DFT results

PBEsol+SOC run on CaZn₇O₁₂ (Im3̄, No. 204) finished: calculated energy gap = 0.00 eV
PBE0 run on Cs₂RbTl₃I₆ (C2/m, No. 12), (001) biaxial strain, ε∥ = -3.6%, ε⊥ = 0 finished: calculated minimum vertical band gap = 4.549 eV
evGW0@r2SCAN run on C₅OsSe₅ (C2/c, No. 15) finished: calculated energy gap = 2.26 eV
SCAN+rVV10 run on Ru₂Ir₉Co (P4/mmm, No. 123) finished: average DOS within approximately ±0.4 eV of the Fermi level = 0.886 states/eV per atom, spin polarization near the Fermi level = -1.73 %, largest local magnetic moment (spin contribution) = 2.034 Bohr magnetons
TASK run on C₆H₃I₂NSe₃ (P1̄, No. 2) finished: calculated energy gap = 0.52 eV
r2SCAN+rVV10 run on MnVSe₃ (P2₁/m, No. 11), (001) biaxial strain, ε∥ = +2.25%, ε⊥ = 0 finished: average nearest-neighbor distance ⟨dNN⟩ = 2.496 Å, minimum first-shell coordination distance d_min of Mn = 2.480 Å, first-shell Mn bond distance (max.) = 2.606 Å
PBEsol run on CoPt (P4/nmm) finished: average DOS within approximately ±0.2 eV of the Fermi level = 1.012 states/eV per atom, ⟨vF⟩ = 3.721 10⁵ m/s, spin polarization near the Fermi level = -49.57 %, modulus of rigidity (Hill average) = 114.6 GPa, VRH-averaged elastic modulus E = 299.5 GPa, elastic stiffness c11 = 467.3 GPa; vs measured: CoPt (phase not stated): Young's modulus = 196.13 GPa (tempered after quenching, partly ordered)
AM05 run on TaMnNiRh (I-4m2), +1.5% uniaxial strain along [001] finished: net magnetization = 0.00 μB per atom
r2SCAN run on BaAg2As2 (I4/mmm), +1.6% uniaxial strain along [001], other dimensions held finished: average DOS within approximately ±0.2 eV of the Fermi level = 0.353 states/eV per atom, strain energy = 1.566 meV per atom, σ (uniaxial, tension positive) = 1.383 GPa
HISS run on Sc4PdPt2Ga (R-3m), -1.5% uniaxial strain along [0001] finished: calculated energy gap = 0.00 eV
HSE06 run on FrK2NbO4 (I-42m), +4.5% shear strain between [110] and [001] finished: calculated minimum vertical band gap = 5.074 eV, harmonic average of the effective mass of holes over crystal directions = 2.836 m0, strain energy = 1.747 meV per atom, stress in shear = 0.570 GPa
BEEF-vdW run on MnCu₄S₅ (I4̄, No. 82), (001) biaxial strain, ε∥ = +2%, ε⊥ = 0 (remark: doubtful: the smearing may have much effect on the result) finished: net magnetization = 0.11 μB per atom
PBEsol run on Tl₂PbBr₄ (C2/m, No. 12), under uniaxial strain of -1.2% in the [100] direction finished: me* = 0.26 m0
SevenNet-l3i5 (machine-learned potential) run on Pd₃Ni₅ (Cmmm, No. 65) finished: lowest q = 0 optical phonon frequency ν_opt (minus sign if imaginary) = 83.39 1/cm
LDA run on Pb₇Bi₂ (P3̄1m, No. 162), (0001) biaxial strain, ε∥ = -2.4%, ε⊥ = 0 (remark: doubtful: the k-mesh, or the interpolation on it, may be too coarse) finished: average DOS within approximately ±0.2 eV of the Fermi level = 0.591 states/eV per atom, strain energy = 12.20 meV per atom, average in-plane stress (tensile positive) = -3.080 GPa
vdW-DF run on Pb₂Se₃ (R3̄c, No. 167), ε_biax = +0.5% in the (0001) plane finished: average DOS within approximately ±0.2 eV of the Fermi level = 0.887 states/eV per atom
LDA run on Ba₂SrAlO (P4/mmm, No. 123) finished: average DOS within approximately ±0.2 eV of the Fermi level = 0.681 states/eV per atom, modulus of rigidity (Hill average) = 25.26 GPa, VRH-averaged elastic modulus E = 63.57 GPa, elastic stiffness c11 = 77.00 GPa, elastic stiffness c12 = 17.51 GPa, elastic stiffness c13 = 31.90 GPa
HSE06 run on In₃Al₃PSb₅ (Pmm2, No. 25) (remark: doubtful: it includes the strain energy of another functional's geometry) finished: formation energy from the elements = 0.06 eV atom⁻¹
HSEsol run on IrB (Cmcm, No. 63), ε_biax = -1.5% in the (010) plane finished: mean atomic volume = 10.7 Å³/atom
PBEsol run on K₂Li₄SbAs (Pmm2, No. 25), (001) biaxial strain, ε∥ = +2.25%, ε⊥ = 0 finished: strong-absorption edge at α = 10 × 10⁴ cm⁻¹ = 2.054 eV, reflectivity R(λ = 589 nm) = 33.06 %, refractive index at 589 nm = 3.612, k at 589 nm = 0.560, refractive index at 193 nm = 0.719, k at 193 nm = 1.398
HSE06 run on Ba₂SrI₆ (P6̄2m, No. 189), under uniaxial strain of -0.8% in the [112̄0] direction finished: calculated minimum vertical band gap = 3.821 eV, strain energy = 0.183 meV per atom, σ (uniaxial, tension positive) = -0.178 GPa
SevenNet-l3i5 (machine-learned potential) run on La₃SO₃ (R3̄, No. 148) finished: elastic stiffness c44 = 35.15 GPa, νH = 0.302, longitudinal acoustic velocity (polycrystalline average) = 4.775 km/s, transverse wave speed cT in a polycrystalline solid = 2.543 km/s, Debye temperature from elastic wave velocities = 303.0 K
PBEsol run on Fe₂YO (Imma, No. 74) finished: net magnetization = 0.15 μB per atom
HSE06+BSE run on LiPO₂ (P2₁/m, No. 11) finished: binding energy Eb of the lowest-energy direct exciton = 1.583 eV, photon energy of the first optically allowed exciton resonance = 3.217 eV, refractive index at 589 nm including excitonic effects = 2.044